Relaxed structures from a DFT study of interstitial H near the interface of amorphous ZrO2 on amorphous Al2O3

They can include metastable forms and reference structures, such as a clean host or a free molecule. Learned potentials proposed many of the starting structures, and made any amorphous part.

A periodic cell (Al52HO158Zr40, charge -1), relaxed in r2SCAN:
251
Lattice="11 0 0 0 11 0 0 0 23.5601" pbc="T T T"
Al 3.256 7.117 0.047
O 0.664 4.464 0.136
Zr 0 6.519 0.154
Zr 4.699 2.242 0.366
Zr 1.103 9.421 0.382
O 9.525 3.035 0.512
O 3.711 5.387 0.511
O 7.128 7.244 0.529
O 2.204 0.12 0.622
Zr 7.955 1.686 0.691
Zr 4.593 10.098 0.851
O 10.135 8.283 1.067
Zr 8.066 8.899 1.061
O 1.685 7.49 1.23
O 4.387 7.744 1.335
O 8.581 10.922 1.463
O 7.393 5.001 1.633
O 0.814 1.903 1.678
O 6.315 9.713 1.793
O 4.357 1.038 1.896
Zr 5.315 5.814 1.86
O 4.952 3.669 1.992
Zr 10.906 3.723 2.133
O 10.179 5.843 2.115
O 0.875 9.675 2.464
O 6.934 1.623 2.606
O 3.438 9.866 2.552
Zr 2.111 0.525 2.735
O 1.544 4.285 3.021
Zr 2.969 7.979 3.126
Zr 10.659 7.968 3.08
O 8.516 8.909 3.137
O 3.902 6.167 3.334
Zr 8.248 5.324 3.426
O 6.609 6.691 3.421
Zr 7.396 10.769 3.361
Zr 5.156 2.428 3.574
O 9.449 3.572 3.608
O 1.295 6.976 3.861
O 3.313 1.56 4.078
O 8.993 0.65 4.317
O 6.906 3.916 4.251
O 9.393 6.92 4.427
O 0.979 0.695 4.452
Zr 2.555 5.051 4.508
O 6.117 9.626 4.519
O 4.343 3.965 4.672
Zr 7.459 7.941 4.895
O 3.43 8.501 5.038
O 10.968 8.912 4.975
Zr 8.324 2.474 5.057
O 6.406 1.515 5.213
Zr 10.426 10.774 5.544
O 1.783 3.411 5.603
O 7.512 5.963 5.734
O 8.59 9.482 5.759
Zr 2.315 1.421 5.931
Zr 5.754 4.805 5.972
Zr 10.851 7.141 6.122
Zr 4.746 9.458 6.131
O 1.569 5.932 6.176
O 4.12 0.433 6.31
O 10.08 1.969 6.288
O 10.166 5.152 6.306
O 4.158 6.008 6.455
O 6.469 8.313 6.678
O 7.745 3.419 6.766
O 1.303 10.866 6.79
O 4.844 3.292 7.181
Zr 0.731 4.114 7.19
Zr 5.757 1.439 7.374
O 1.083 8.097 7.484
O 7.794 0.796 7.577
Zr 8.471 5.213 7.559
Zr 7.798 9.686 7.598
O 9.94 10.474 7.623
Zr 2.85 6.909 7.707
O 9.394 7.274 7.714
O 1.616 2.337 7.9
O 5.814 10.39 7.938
O 6.408 5.309 7.975
O 3.734 8.765 7.96
Zr 9.546 1.621 8.237
O 10.024 3.732 8.459
Zr 0.763 9.886 8.47
O 1.523 5.443 8.554
O 4.003 1.029 8.932
Zr 5.099 4.225 9.027
O 6.19 2.43 9.199
O 4.091 6.068 9.43
O 0.037 0.783 9.526
O 8.397 9.273 9.505
Zr 4.322 10.062 9.53
O 8.574 5.563 9.604
Zr 2.249 1.788 9.783
O 3.215 3.659 9.786
O 2.206 10.435 9.848
Zr 9.483 7.429 9.922
O 8.922 2.158 10.132
O 0.06 8.725 10.068
O 5.794 8.497 10.157
O 2.292 7.417 10.29
Zr 2.118 5.331 10.493
Zr 9.6 4.038 10.627
O 0.826 3.704 10.662
O 5.838 10.95 10.716
Zr 5.617 1.898 11.079
O 5.604 4.056 11.071
O 10.664 6.059 11.102
Zr 4.488 7.276 11.085
Zr 7.294 9.609 11.199
Zr 10.202 0.841 11.458
O 3.703 1.637 11.471
O 3.69 9.121 11.472
O 8.464 7.84 11.613
Zr 1.573 8.951 11.58
O 1.291 1.43 11.782
O 8.24 0.319 11.948
O 8.25 4.459 12.173
O 3.252 5.912 12.203
O 6.178 6.559 12.225
O 10.172 2.716 12.28
Al 6.525 4.824 12.297
O 10.956 10.101 12.311
Al 0.882 3.164 12.386
Al 2.745 1.218 12.921
O 6.486 2.105 12.918
Al 10.78 6.276 12.879
O 1.143 7.449 13.031
Al 7.564 7.342 13.129
O 0.68 4.775 13.228
O 6.97 9.092 13.177
O 2.12 10.467 13.422
Al 8.125 1.336 13.514
O 2.218 2.889 13.57
O 9.116 6.315 13.705
O 4.268 0.629 13.803
Al 2.751 6.578 13.804
O 9.823 0.738 13.875
O 6.614 4.597 14.064
O 3.562 8.174 14.138
Al 0.322 10.667 14.071
Al 8.406 4.547 14.151
Al 5.634 1.531 14.379
Al 3.601 10.007 14.424
O 8.644 2.814 14.473
O 7.029 0.463 14.72
O 4.387 5.837 14.658
Al 6.853 9.691 14.84
Al 1.52 4.075 14.857
O 6.777 7.303 14.911
O 0.851 1.182 15.108
Al 10.218 2.108 15.107
Al 4.912 7.51 15.177
Al 5.395 4.588 15.324
O 1.956 5.815 15.253
O 5.184 9.483 15.434
O 10.817 9.613 15.386
O 10.823 3.818 15.504
O 5.223 2.77 15.595
O 8.219 9.172 15.834
O 3.1 10.823 15.944
O 8.421 5.2 15.981
Al 8.193 7.302 16.096
Al 2.187 1.333 16.239
O 2.385 3.181 16.186
O 9.969 7.067 16.396
O 9.63 1.207 16.517
Al 10.237 5.183 16.622
Al 9.289 10.412 16.57
Al 0.049 8.441 16.679
O 4.279 7.317 16.832
Al 2.28 6.235 16.992
O 5.839 4.883 17.067
Al 4.319 10.302 17.19
O 1.613 7.895 17.33
Al 5.509 2.372 17.372
Al 7.624 4.669 17.52
O 0.728 5.465 17.536
O 5.335 0.688 17.602
O 7.243 2.849 17.551
O 7.322 7.171 17.667
Al 8.51 1.657 17.765
O 10.344 9.684 17.805
O 7.987 10.985 17.824
O 2.521 1.524 17.943
Al 2.542 3.364 17.979
Al 5.573 7.608 17.982
O 9.575 4.382 18.129
O 3.184 5.149 18.091
O 5.475 9.317 18.16
O 2.93 10.052 18.369
O 4.41 3.143 18.604
Al 4.894 4.958 18.654
Al 2.11 8.631 18.869
Al 6.741 10.33 18.875
O 1.161 3.486 19.146
Al 0.158 4.977 19.212
O 9.13 2.068 19.328
O 7.581 5.14 19.253
O 5.279 6.577 19.348
Al 10.7 10.355 19.405
Al 2.727 0.474 19.46
Al 7.93 7.03 19.466
O 0.877 0.595 19.738
O 9.647 6.955 19.658
O 7.475 8.913 19.708
Al 8.779 3.858 19.787
O 0.672 8.962 19.84
O 1.079 6.226 20.134
O 3.03 7.907 20.149
O 6.659 0.419 20.354
Al 0.997 2.253 20.41
O 2.752 1.955 20.5
O 5.298 4.44 20.466
O 9.423 10.742 20.504
Al 3.95 3.195 20.623
Al 10.959 7.537 20.591
Al 8.237 1.273 20.69
O 10.225 4.242 20.744
O 3.877 10.61 20.682
O 7.763 3.044 21.013
Al 2.646 6.293 20.992
Al 5.675 6.123 21.167
O 7.193 7.035 21.165
O 2.927 4.502 21.331
Al 7.158 8.768 21.442
Al 3.92 8.893 21.386
Al 5.314 0.32 21.677
O 5.051 2.252 21.678
Al 6.355 3.548 21.846
O 4.268 6.959 21.918
O 5.578 9.393 22.005
O 0.413 2.379 22.095
Al 9.538 10.602 22.25
O 0.004 8.017 22.295
O 8.597 1.064 22.412
Al 10.276 3.799 22.565
O 6.353 5.172 22.559
O 1.898 6.31 22.635
O 8.375 9.321 22.59
H 3.976 0.392 22.963
O 9.363 5.462 22.95
O 3.018 8.921 22.994
O 0.054 10.89 23.027
Al 2.443 4.505 23.121
O 6.067 0.554 23.437
O 2.737 2.744 23.446
Al 1.248 1.524 23.502
O 6.591 2.985 23.538
Al 7.714 5.678 23.556

A periodic cell (Al52HO158Zr40, charge -1), relaxed in r2SCAN:
251
Lattice="11 0 0 0 11 0 0 0 23.5601" pbc="T T T"
O 0.685 4.517 0.124
Al 3.253 7.152 0.07
Zr 0.001 6.553 0.16
Zr 4.619 2.275 0.424
Zr 1.082 9.462 0.381
O 9.575 3.103 0.503
O 3.714 5.439 0.546
O 7.013 7.232 0.545
O 2.349 0.02 0.764
Zr 8.117 1.784 0.827
O 10.056 8.266 1.068
Zr 7.99 8.898 1.086
Zr 4.407 9.999 1.06
O 1.638 7.53 1.252
O 4.318 7.817 1.422
O 8.535 10.924 1.465
O 0.897 1.911 1.575
O 7.424 4.975 1.596
O 6.268 9.818 1.768
Zr 5.329 5.819 1.885
O 4.344 1.116 2.009
O 4.997 3.708 2.002
Zr 0.015 3.723 2.098
O 10.196 5.839 2.12
O 0.824 9.699 2.468
O 6.961 1.645 2.612
Zr 2.087 0.595 2.786
O 3.419 9.906 2.86
O 1.61 4.289 3.043
Zr 10.631 8.012 3.059
O 8.464 8.923 3.132
Zr 2.924 7.977 3.263
Zr 8.311 5.319 3.372
O 3.903 6.187 3.367
O 6.639 6.677 3.397
Zr 7.376 10.78 3.427
O 9.486 3.55 3.535
Zr 5.168 2.422 3.59
O 1.235 7.005 3.917
O 3.285 1.635 4.133
O 9.032 0.689 4.237
O 6.949 3.925 4.228
O 9.377 6.941 4.408
O 0.952 0.757 4.48
O 6.049 9.564 4.484
Zr 2.613 5.024 4.563
O 4.392 3.968 4.677
Zr 7.449 7.931 4.89
Zr 8.345 2.489 5.015
O 10.915 8.944 4.976
O 6.451 1.456 5.162
O 3.393 8.352 5.211
Zr 10.403 10.81 5.536
O 1.798 3.421 5.641
O 7.513 5.984 5.746
O 8.496 9.601 5.692
Zr 2.323 1.43 5.975
Zr 5.815 4.77 5.983
Zr 10.886 7.149 6.079
Zr 4.75 9.451 6.146
O 1.592 5.933 6.175
O 4.133 0.421 6.29
O 10.035 1.964 6.28
O 10.183 5.166 6.291
O 4.173 5.928 6.489
O 7.713 3.448 6.719
O 6.476 8.313 6.68
O 1.303 10.864 6.784
O 4.847 3.267 7.176
Zr 0.738 4.143 7.215
Zr 5.755 1.432 7.403
Zr 8.486 5.239 7.549
O 1.084 8.101 7.466
O 7.784 0.808 7.628
Zr 7.798 9.695 7.589
O 9.931 10.469 7.601
Zr 2.877 6.925 7.672
O 9.382 7.309 7.674
O 1.575 2.341 7.913
O 5.812 10.379 7.926
O 6.427 5.296 7.993
O 3.744 8.769 7.989
Zr 9.549 1.624 8.247
O 10.01 3.744 8.438
Zr 0.758 9.884 8.463
O 1.534 5.478 8.555
O 3.981 1.03 8.885
Zr 5.08 4.233 9.019
O 6.173 2.436 9.206
O 4.088 6.084 9.434
O 0.017 0.77 9.527
O 8.403 9.294 9.5
Zr 4.316 10.078 9.542
O 8.597 5.592 9.588
Zr 2.248 1.795 9.783
O 3.204 3.667 9.785
O 2.198 10.448 9.843
Zr 9.485 7.456 9.911
O 8.927 2.181 10.129
O 0.065 8.736 10.064
O 5.796 8.519 10.16
O 2.293 7.437 10.317
Zr 2.113 5.361 10.502
O 0.819 3.722 10.646
Zr 9.609 4.061 10.62
O 5.851 10.979 10.683
Zr 5.635 1.918 11.101
O 5.604 4.074 11.061
O 10.678 6.082 11.091
Zr 4.487 7.295 11.084
Zr 7.294 9.629 11.191
Zr 10.194 0.859 11.465
O 3.716 1.623 11.451
O 3.698 9.15 11.468
O 8.472 7.863 11.603
Zr 1.577 8.977 11.585
O 1.297 1.45 11.766
O 8.228 0.352 11.941
O 8.257 4.477 12.147
O 3.263 5.925 12.206
O 6.187 6.588 12.206
O 10.181 2.736 12.279
Al 6.535 4.855 12.273
O 10.946 10.118 12.31
Al 0.89 3.184 12.373
Al 2.75 1.235 12.91
O 6.482 2.129 12.934
Al 10.793 6.298 12.87
O 1.15 7.474 13.034
Al 7.572 7.366 13.123
O 0.702 4.799 13.206
O 6.981 9.117 13.169
O 2.12 10.48 13.391
Al 8.119 1.357 13.518
O 2.234 2.911 13.548
O 9.128 6.332 13.683
O 4.26 0.652 13.812
Al 2.765 6.599 13.81
O 9.816 0.752 13.87
O 6.631 4.649 14.035
Al 8.418 4.572 14.133
O 3.57 8.198 14.128
Al 0.323 10.686 14.067
Al 5.628 1.547 14.401
Al 3.593 10.02 14.409
O 8.647 2.839 14.461
O 7.034 0.482 14.716
O 4.393 5.886 14.658
Al 1.534 4.088 14.846
Al 6.868 9.713 14.839
O 6.791 7.332 14.903
O 0.858 1.208 15.069
Al 10.222 2.131 15.094
Al 4.925 7.552 15.181
Al 5.417 4.641 15.297
O 1.959 5.83 15.253
O 5.195 9.502 15.425
O 10.827 9.648 15.407
O 5.219 2.848 15.538
O 10.83 3.841 15.474
O 8.237 9.192 15.827
O 3.055 10.784 15.924
O 8.429 5.225 15.953
Al 8.207 7.32 16.088
Al 2.199 1.335 16.205
O 2.381 3.197 16.178
O 9.983 7.083 16.381
O 9.64 1.229 16.508
Al 10.235 5.186 16.605
Al 9.326 10.428 16.555
Al 0.055 8.457 16.694
O 4.331 7.383 16.845
O 5.866 4.921 17.04
Al 2.242 6.229 17.001
Al 4.346 10.3 17.147
Al 5.497 2.416 17.301
O 1.618 7.9 17.338
O 5.287 0.744 17.367
O 7.239 2.849 17.504
Al 7.648 4.65 17.489
O 0.704 5.476 17.542
O 7.356 7.189 17.671
Al 8.505 1.667 17.754
O 10.341 9.691 17.827
O 8.023 10.984 17.816
O 2.511 1.525 17.9
Al 2.526 3.356 17.989
Al 5.614 7.646 17.998
O 9.548 4.351 18.078
O 3.182 5.173 18.085
O 5.551 9.371 18.186
O 2.972 10.051 18.35
O 4.432 3.178 18.551
Al 4.909 4.989 18.613
Al 2.134 8.649 18.867
Al 6.896 10.241 18.909
O 1.126 3.506 19.154
Al 0.147 5.02 19.227
O 7.593 5.121 19.227
O 9.093 2.071 19.333
Al 2.702 0.489 19.413
O 5.309 6.595 19.35
Al 7.993 6.962 19.448
Al 10.697 10.374 19.434
O 9.72 6.894 19.623
O 0.866 0.63 19.666
O 7.647 8.848 19.716
Al 8.789 3.855 19.773
O 0.689 8.982 19.843
O 1.124 6.243 20.137
O 3.056 7.918 20.146
O 6.694 0.437 20.273
O 2.796 2.033 20.349
Al 1.033 2.242 20.426
O 5.352 4.439 20.435
Al 3.994 3.232 20.573
Al 10.995 7.544 20.586
O 9.466 10.799 20.606
Al 8.254 1.285 20.735
O 10.193 4.349 20.721
O 3.804 10.624 20.668
Al 2.686 6.315 20.99
O 7.854 3.061 21.097
Al 5.69 6.082 21.176
O 7.248 6.942 21.176
O 2.982 4.535 21.331
Al 5.262 0.295 21.449
Al 7.213 8.678 21.417
Al 3.948 8.893 21.37
O 5.068 2.234 21.595
O 5.646 9.367 21.724
Al 6.375 3.466 21.86
O 4.305 6.957 21.931
H 1.929 0.6 22.058
O 0.328 2.461 22.054
O 0.011 8.046 22.291
Al 9.459 10.598 22.358
O 8.371 0.97 22.507
Al 10.28 3.874 22.52
O 6.332 5.072 22.605
O 1.923 6.353 22.634
O 8.352 9.256 22.62
O 9.354 5.512 22.955
O 3.07 8.927 23.007
Al 2.463 4.562 23.103
O 5.033 0.361 23.228
Al 1.344 1.426 23.299
O 10.884 10.899 23.278
O 2.768 2.81 23.423
O 6.571 2.713 23.521
Al 7.694 5.707 23.531

A periodic cell (Al52HO158Zr40, charge +1), relaxed in HSE06:
251
Lattice="11 0 0 0 11 0 0 0 23.5601" pbc="T T T"
O 0.704 4.488 0.17
Zr 0.008 6.53 0.183
Al 3.228 7.101 0.184
Zr 1.074 9.444 0.42
Zr 4.62 2.204 0.457
O 9.596 3.061 0.548
O 7.135 7.261 0.459
O 2.285 0.126 0.555
O 3.721 5.382 0.583
Zr 8.101 1.77 0.825
O 10.092 8.264 1.066
Zr 8.038 8.906 1.07
Zr 4.479 9.948 1.123
O 1.652 7.53 1.279
O 8.582 10.925 1.38
O 4.364 7.724 1.492
O 7.388 4.984 1.604
O 0.86 1.94 1.7
O 6.309 9.783 1.782
Zr 5.31 5.733 1.944
O 4.314 1.014 2.009
O 4.971 3.61 2.021
O 10.207 5.838 2.109
Zr 10.997 3.809 2.195
O 0.717 9.815 2.383
O 6.921 1.57 2.559
O 3.275 9.825 2.732
Zr 2.064 0.576 2.783
O 1.579 4.319 3.141
Zr 10.612 8.057 3.084
O 8.489 8.935 3.119
Zr 2.972 7.889 3.318
Zr 8.264 5.331 3.408
O 3.914 6.087 3.42
O 6.635 6.689 3.382
Zr 7.42 10.769 3.484
Zr 5.179 2.333 3.615
O 9.474 3.605 3.583
O 1.223 7.105 3.93
O 3.287 1.561 4.127
O 9.076 0.738 4.167
O 6.937 3.908 4.213
O 9.373 6.941 4.388
O 0.98 0.718 4.476
O 6.045 9.55 4.466
O 4.423 3.856 4.726
Zr 2.684 4.926 4.666
Zr 7.454 7.941 4.874
Zr 8.353 2.492 5.018
O 10.857 8.957 4.98
O 6.512 1.403 5.1
O 3.464 8.351 5.192
Zr 10.384 10.838 5.523
O 8.434 9.708 5.624
O 1.816 3.366 5.693
O 7.515 5.973 5.697
Zr 2.333 1.379 5.986
Zr 5.846 4.726 6.001
Zr 10.915 7.146 6.075
O 1.614 5.912 6.162
Zr 4.793 9.446 6.171
O 4.152 0.41 6.308
O 9.999 1.919 6.279
O 10.224 5.176 6.311
O 4.159 5.858 6.469
O 7.734 3.479 6.685
O 6.522 8.319 6.658
O 1.274 10.859 6.778
O 4.901 3.248 7.212
Zr 0.752 4.129 7.249
O 1.118 8.089 7.444
Zr 5.737 1.406 7.5
Zr 8.514 5.255 7.523
O 9.397 7.315 7.633
Zr 7.817 9.717 7.572
O 9.909 10.454 7.57
O 7.769 0.819 7.683
Zr 2.891 6.903 7.666
O 1.571 2.309 7.936
O 5.825 10.345 7.93
O 6.446 5.284 7.972
O 3.787 8.727 7.975
Zr 9.553 1.616 8.266
O 10.02 3.731 8.419
O 1.578 5.457 8.544
Zr 0.73 9.874 8.453
O 4.014 1.005 8.897
Zr 5.12 4.234 9.039
O 6.177 2.429 9.245
O 4.112 6.062 9.447
O 10.975 0.714 9.523
O 8.62 5.595 9.546
O 8.374 9.27 9.478
Zr 4.322 10.043 9.55
Zr 2.281 1.783 9.782
O 3.238 3.641 9.778
O 2.197 10.432 9.791
Zr 9.464 7.456 9.912
O 0.064 8.712 10.037
O 8.962 2.2 10.129
O 5.781 8.525 10.182
O 2.302 7.408 10.296
Zr 2.168 5.347 10.486
O 0.83 3.77 10.64
Zr 9.616 4.084 10.622
O 5.842 10.974 10.682
Zr 5.626 1.906 11.125
O 5.613 4.06 11.074
O 10.621 6.097 11.1
Zr 4.487 7.292 11.089
Zr 7.294 9.636 11.187
O 3.667 9.133 11.443
Zr 10.192 0.881 11.464
O 3.72 1.593 11.458
O 8.456 7.875 11.593
Zr 1.565 8.965 11.552
O 1.3 1.47 11.726
O 8.23 0.356 11.924
O 8.259 4.492 12.141
O 3.266 5.945 12.211
O 6.179 6.587 12.204
O 10.192 2.758 12.262
Al 6.538 4.857 12.279
O 10.966 10.137 12.282
Al 0.892 3.207 12.352
Al 2.731 1.248 12.908
O 6.471 2.119 12.943
Al 10.78 6.317 12.864
O 1.145 7.494 13.005
Al 7.561 7.374 13.116
O 0.693 4.823 13.205
O 6.971 9.124 13.159
O 2.119 10.496 13.402
Al 8.112 1.352 13.514
O 2.225 2.935 13.516
O 9.114 6.35 13.695
O 9.816 0.761 13.846
Al 2.757 6.638 13.8
O 4.218 0.696 13.874
O 6.632 4.663 14.043
Al 0.322 10.694 14.043
Al 8.418 4.583 14.128
O 3.567 8.227 14.151
Al 5.629 1.553 14.418
O 8.65 2.848 14.442
Al 3.571 10.047 14.448
O 7.03 0.477 14.715
O 4.391 5.907 14.682
Al 1.522 4.142 14.804
Al 6.863 9.703 14.835
O 6.78 7.364 14.913
O 0.859 1.235 15.023
Al 10.222 2.147 15.069
O 1.943 5.891 15.239
Al 4.915 7.572 15.194
Al 5.41 4.651 15.3
O 10.829 9.673 15.406
O 10.836 3.859 15.48
O 5.188 9.535 15.454
O 5.234 2.857 15.552
O 8.239 9.195 15.825
O 8.435 5.232 15.974
O 3.037 10.793 15.988
Al 2.213 1.396 16.115
O 2.422 3.256 16.099
Al 8.213 7.327 16.081
O 9.989 7.106 16.395
O 9.633 1.238 16.482
Al 9.338 10.437 16.521
Al 10.248 5.207 16.605
Al 0.065 8.482 16.695
O 4.324 7.413 16.864
Al 2.265 6.308 16.977
O 5.844 4.889 17.069
Al 4.372 10.328 17.17
Al 5.491 2.461 17.317
O 5.249 0.794 17.422
O 1.64 7.976 17.382
O 7.243 2.867 17.531
Al 7.637 4.673 17.502
O 0.727 5.532 17.528
Al 8.499 1.666 17.729
O 7.363 7.159 17.676
O 2.356 1.633 17.822
O 10.338 9.708 17.819
O 8.025 10.985 17.802
Al 2.483 3.473 17.894
O 3.187 5.218 18.035
Al 5.623 7.636 18.009
O 9.597 4.389 18.116
O 5.56 9.371 18.216
O 3.02 10.143 18.501
O 4.338 3.173 18.571
Al 4.872 4.985 18.626
Al 2.147 8.7 18.932
Al 6.945 10.206 18.906
O 1.183 3.601 19.142
Al 2.47 0.643 19.24
Al 0.129 5.093 19.21
O 7.617 5.109 19.248
O 9.104 2.054 19.308
O 5.296 6.578 19.358
Al 8.038 6.932 19.443
Al 10.63 10.386 19.423
O 0.731 0.717 19.676
O 9.775 6.799 19.674
O 7.729 8.823 19.692
Al 8.808 3.824 19.768
O 0.667 9.025 19.869
O 1.14 6.246 20.178
O 3.039 7.933 20.219
O 6.691 0.4 20.269
O 2.683 1.942 20.443
Al 0.9 2.394 20.404
O 5.307 4.402 20.436
Al 3.933 3.172 20.55
Al 0.027 7.555 20.62
O 9.416 10.795 20.598
Al 8.245 1.283 20.708
O 10.278 4.147 20.744
O 7.801 3.033 21.035
Al 2.69 6.277 21.034
O 3.643 10.612 21.02
O 7.266 6.936 21.145
Al 5.73 6.04 21.154
O 2.956 4.481 21.358
Al 7.272 8.661 21.392
Al 5.355 0.252 21.5
Al 4.005 8.711 21.5
O 5.029 2.166 21.569
O 5.665 9.349 21.592
H 3.069 0.02 21.677
Al 6.34 3.429 21.835
O 4.334 6.902 21.945
O 0.429 2.389 22.137
O 0.059 8.032 22.328
Al 9.476 10.643 22.354
O 8.408 1.022 22.488
Al 10.314 3.824 22.591
O 6.383 5.043 22.566
O 8.371 9.295 22.601
O 1.944 6.319 22.683
O 9.393 5.463 22.953
Al 2.473 4.515 23.134
O 3.14 8.879 23.111
O 0.024 10.93 23.09
O 5.092 0.292 23.255
Al 1.225 1.525 23.537
O 2.756 2.743 23.451
O 6.531 2.671 23.495
Al 7.717 5.684 23.529
